Calculated properties

[r2SCAN] amorphous In-Zn-O with In:Zn = 1:2, Zn atom (bonded to 4 O; 3.07 Å from the defect) at interstitial H (charge -1; as a hydroxyl; nearest metals Zn at 2.2 Å, In at 2.5 Å, Zn at 2.5 Å, Zn at 2.6 Å and Zn at 2.7 Å) (remark: such values missed their lab check; a learned potential made the glass; it may ionize in a larger cell; metals trap two of the electrons, and in HSE06 such forms are almost never as stable as charge +1; includes a lasting rearrangement of the glass): C_Q(⁶⁷Zn) = -16.0 MHz, EFG asymmetry parameter η = 0.50
[r2SCAN + T-matrix and Boltzmann transport] gallium arsenide, Ti on the Ga site (Ti(Ga)), neutral charge state, 1 unpaired electron, defect concentration 1 × 10²⁰ cm⁻³ (remark: this method missed its lab check; leaves out scattering by the defect's spin or reorientation): mean phonon-defect scattering rate at 0.5 THz (mass perturbation only) = 0.0011 ns⁻¹, mean phonon-defect scattering rate at 1 THz (mass perturbation only) = 0.020 ns⁻¹, mean phonon-defect scattering rate at 1.5 THz (mass perturbation only) = 0.15 ns⁻¹, mean phonon-defect scattering rate at 2 THz (mass perturbation only) = 1.0 ns⁻¹, mean phonon-defect scattering rate at 3 THz (mass perturbation only) = 5.4 ns⁻¹, mean phonon-defect scattering rate at 4 THz (mass perturbation only) = 0.88 ns⁻¹
[HISS] aluminum nitride, Na on the Al site (Na(Al)), net spin moment: 2 μB for charge +2, 3 μB for charge +1 (remark: the spin is unsure; may be a broken-symmetry spin state; such values missed their lab check): lattice relaxation energy in charge state +2, starting from the relaxed structure of charge state +1 = 0.80 eV, Huang–Rhys factor S for relaxation in charge state +2 from the geometry of charge state +1 = 12, accepting-mode phonon energy ħΩ for charge state +2, along the +2/+1 configuration coordinate = 61 meV, lattice relaxation energy in charge state +1, starting from the relaxed structure of charge state +2 = 0.66 eV, Huang–Rhys factor S for relaxation in charge state +1 from the geometry of charge state +2 = 9.3, accepting-mode phonon energy ħΩ for charge state +1, along the +2/+1 configuration coordinate = 61 meV
[DD-PBE0 on HSE06 geometries] 4H-silicon carbide, Be on the C site (Be(C)), 4H polytype, charge -1, spin 1/2, on the quasi-cubic site of C, about Cs symmetry, nucleus: Si with 4 C at 1.88 to 1.90 Å, 4.76 Å from the atom with the most spin, mean of 2 alike: local spin population from Voronoi analysis = 0.013 electrons
[r2SCAN+rVV10 with HSE06 band edges] MgZnSe2 (space group P-4m2), Cd on Mg's site, an ordered alloy, in the growth that favours it most, with chemical potentials relative to the elements of 0 eV for Cd and -1.49 eV for Mg (remark: not checked against measurements): formation energy in the +2 charge state with the Fermi level at the valence band maximum = 0.69 eV, formation energy in the 0 charge state with the Fermi level at the valence band maximum = -0.06 eV, formation energy with the Fermi level at midgap = -0.06 eV
[r2SCAN] MgZn7Se8 (space group F-43m), Pd on Mg's site, an ordered alloy (remark: the spin is unsure): no. of unpaired electrons for defect charge 0 = 2, no. of unpaired electrons for defect charge -1 = 1, m_loc(Pd), q = 0, PAW-sphere projection = 0.92 Bohr magnetons, m_loc(Pd), q = -1, PAW-sphere projection = 0.60 Bohr magnetons
[r2SCAN+rVV10] amorphous SiO2 with one OH group to six Si (modelled as Si36O75H6), reaction Si-O + HBr → Si-Br + H-O of one molecule with one Si-O bond, at one 1.61 Å bond picked for a low product, with the attacked Si bonded to 4 O, and the leaving O to 2 Si at an angle of 141° to the bond (remark: this method missed its lab check on reaction energies; the glass is a bond-switching model): reaction Gibbs energy at 25 °C and 1 bar partial pressure of each gas = 0.46 eV, reaction Gibbs energy at 400 °C and 1 bar partial pressure of each gas = 1.04 eV, reaction Gibbs energy at 900 °C and 1 bar partial pressure of each gas = 1.77 eV
[r2SCAN+rVV10] clean Ge(111)-(2×2) with adatoms, reaction P(SiH3)3(g) → P(SiH3)2* + SiH3* (dissociative adsorption; P(SiH3)2 goes to the Ge adatom and SiH3 to the Ge rest atom) at an adatom and the nearest rest atom (bare Ge and bare Ge), surface supercell of 1.66 nm² (remark: not checked against measurements): ΔE_ads before reaction (negative if bound) = -0.68 eV, energy change on going from the separated reactants to the product = -1.50 eV